* C14H22Cl2Cu2N4O2 [P-1, triclinic]: TASK computed band gap 0.92 eV